First-principles data

rev-vdW-DF2 predicts that ordered InTe0.5Se0.5 (#164) has a formation energy of -0.38 eV per atom.
LDA predicts that intermetallic Mn2Fe2PdNi5 (#47) (remark: doubtful: it includes the strain energy of another functional's geometry) has a formation energy of 0.08 eV per atom.
AM05 gives AgLi2AsTe4 (#121) (remark: doubtful: it includes the strain energy of another functional's geometry) a formation energy of -0.22 eV per atom.
r²SCAN gives Nb5MoSi2 (P-4m2) a formation energy of -0.42 eV per atom.